## Zr4CoAu in I422
PBE results
density of states within about 0.2 eV of the Fermi energy: 1.289 states/eV per atom
modulus of rigidity (Hill average): 22.02 GPa
Hill-averaged Young's modulus: 62.41 GPa
elastic constant C11: 167.9 GPa
elastic constant C12: 128.3 GPa
elastic constant C13: 89.74 GPa